Computed values

Pd4Ag5 in Immm by GGA-PBEsol → softest optical mode frequency at q = 0 (negative if unstable) 71.30 cm^-1
LuCuO2 in R-3m, under uniaxial strain of -2.4% in the [1-100] direction by HSE → volume 14.6 Å^3/atom
SrCu6F8 in R-3 by LDA → hole effective mass (harmonic mean over directions) 5.865 m_0
Bi2Sc2O in P4/mmm, pressure: 8 GPa by HSE → N(E) within ~0.2 eV of EF 0.362 states/eV per atom
Fe2P2O7 in C2/m, under uniaxial strain of +1% in the [010] direction by LDA → magnetic moment per atom 0.73 Bohr magnetons per atom
CoIn2 in Fddd, pressure: 10 GPa by HSE → calculated band-gap energy 0.00 eV
PbZnSTe in I-4m2 by r²SCAN → density 6.851 g/cc, mean nearest-neighbour (NN) spacing 2.644 Å, cell parameter a 6.124 Å, cell length c 11.17 Å, average distance from the Zn site to its 6 nearest neighbors 2.885 Å
Au2ZnSiS4 in I-4 by r²SCAN → volume 20.5 Å^3/atom
half-Heusler TiPtSn by GGA-PBEsol → VRH Poisson's ratio 0.323, polycrystalline longitudinal sound velocity 4.752 km/s, aggregate shear-wave velocity VS 2.429 km/s, θD from the mean sound velocity 301.3 K
Ti4MoCN2 in P-6m2 by mBEEF → volume 11.5 Å^3/atom
RuCoAg2Al6 in P3m1, (10-10) plane strained biaxially by -3.6%, remaining dimensions unchanged by GGA-PBEsol → N(E) within ~0.2 eV of EF 0.333 states/eV per atom, energy difference ΔE with respect to the unstrained lattice 42.86 meV atom⁻¹, average in-plane stress (tensile positive) -13.22 GPa
Cr4Fe in I4/m by MEAM (force field) (remark: without LO-TO splitting) → highest-frequency Γ mode without LO–TO splitting 284 cm^-1
MoPd in R-3m by HSE (remark: doubtful: it includes the strain energy of another functional's geometry) → relative total energy (Pmma phase taken as zero) 156.3 meV atom⁻¹
ordered LaNiSn0.5Si0.5As in P4mm by WC → volume 21.1 Å^3/atom
Ti2As in Pnma by LDA → calculated band-gap energy 0.00 eV
C11b Cr2Al in I4/mmm, under uniaxial strain of +1% in the [100] direction by r²SCAN → N(E) within ~0.2 eV of EF 0.785 states/eV per atom, average band velocity magnitude at EF 2.987 10⁵ m/s, energy difference ΔE with respect to the unstrained lattice 1.165 meV atom⁻¹, σ (uniaxial, tension positive) 2.970 GPa